Computed values

Calculations on Ca8Sb5Te in I-4 with LAK yield a density of states within about 0.4 eV of the Fermi level of 0.457 states/eV per atom.
Calculations on PtNiSi in P4/nmm with r2SCAN+rVV10 yield a density of states within about 0.2 eV of the Fermi level of 0.107 states/eV per atom.
With GGA-PBEsol, we obtain for Ba4AgGe(0 0 1) surface in C2/c (d_slab = 9.2 Å) a density of states within about 0.2 eV of the Fermi level of 1.017 states/eV per atom.
With r²SCAN, we obtain for Cu2CdSiS2Te2(1 1 0) surface in Fmm2 (d_slab = 14.4 Å) an ionization potential of 5.18 eV.
Calculations on an isolated sheet of ordered PtS0.5Te1.5 with HSE yield a theoretical widest gap near the Fermi level of 0.884 eV and a theoretical gap between filled and empty levels of 0.884 eV.
Calculations on a neutral Sc-on-Pd antisite (site 3 of 5) in ScVPd14 in P4/mmm (32-atom cell) with r2SCAN+rVV10 yield a density of states within about 0.4 eV of the Fermi level of 0.931 states/eV per atom, a spin polarisation near the Fermi level of 15.39 %, a net spin moment of the cell of 3.416 μB and a largest spin moment on one atom of 1.751 μB.
Calculations on ordered Na0.75Li0.25AuBr2 in R-3m with r²SCAN yield a volume of 30.8 Å³/atom.
Calculations on Mg3TiCo3Rh in I212121 with MACE-MPA-0 (machine-learned potential) yield a volume of 14.0 Å³/atom.
Calculations on ScAgTe2 in P2/m with r²SCAN yield a theoretical widest gap near the Fermi level of 0.626 eV and a theoretical gap between filled and empty levels of 0.626 eV.
Calculations on the (100) surface of UPS in P4/nmm (9.3 Å film) with GGA-PBEsol yield a surface energy of 1.47 J/m2.
With GGA-PBEsol, we obtain for Sn incorporated on the Sb sublattice (SnSb) in Fr3K2AgSb2 in R-3m (site fraction 1/8) a net spin moment of the cell of 1 μB and a largest spin moment on one atom of 0.227 μB.
Calculations on Ca2Cu2Sn in C2/c with r2SCAN+rVV10 yield a theoretical band gap of 0.00 eV.
With MACE-MPA-0 (machine-learned potential), we obtain for Pb8S2TeSe5 in I4/mmm a volume of 30.2 Å³/atom.
Calculations on MgCo5Ga4(1 1 0) surface in P4/mmm (d_slab = 8.1 Å) with GGA-PBEsol yield a magnetic moment of 0.16 μB/atom.
Calculations on Ag incorporated on the Pt sublattice (AgPt) in Y2Pt2Sn in P4/mbm (site fraction 1/12) with optB88-vdW yield a density of states within about 0.4 eV of the Fermi level of 0.512 states/eV per atom.
Calculations on the (11-20) surface of Mn2AuN in R-3m (8.6 Å film) with GGA-PBEsol yield a work function of 4.40 eV.
With optPBE-vdW, we obtain for a neutral Sc-on-Y antisite defect (ScY) in YSc2Rh3 in P4/mmm (cell size N_atoms = 24) a density of states within about 0.4 eV of the Fermi level of 0.476 states/eV per atom.
With r2SCAN+D3(BJ), we obtain for Ti4N3(1 0 0) surface in I4/mmm (d_slab = 8.4 Å) a work function of 2.93 eV.
Calculations on Al incorporated on the Ga sublattice (AlGa) (site 1 of 2) in ScInGaN3 in C2/m (site fraction 1/4) with r²SCAN yield a substitution energy of -2.11 eV.
With PBEsol+DMFT, we obtain for a neutral Cr-site vacancy (VCr) in Ba3CrO5 in I4/mcm (cell size N_atoms = 36) (remark: doubtful: the run may have ended in a false, metastable or unconverged electronic or spin state) a largest lasting moment of a d shell in the paramagnet of 1.665 μB and a largest instantaneous moment of a d shell of 2.163 μB.
With PET-OMat-S (machine-learned potential), we obtain for Mg2Cd2AsSe2I in P1 a formation energy of -0.73 eV/atom.
With r²SCAN, we obtain for Ru incorporated on the vanadium sublattice (Ru_V) in paramontroseite VO2 (12.5% Ru substitution) (remark: doubtful) a density of states within about 0.4 eV of the Fermi level of 0.382 states/eV per atom, a spin polarisation near the Fermi level of 96.94 %, a net spin moment of the cell of 5 μB and a largest spin moment on one atom of 0.998 μB.
Calculations on a neutral Fe-on-Al antisite defect (FeAl) in Fe4CoAl in P4/mmm (cell size N_atoms = 24) with PBEsol+DMFT yield a largest lasting moment of a d shell in the paramagnet of 2.297 μB and a largest instantaneous moment of a d shell of 2.619 μB.
With OFR2, we obtain for PtPd5Ag4(1 1 0) surface in P4/mmm (d_slab = 7.9 Å) a work function of 4.81 eV.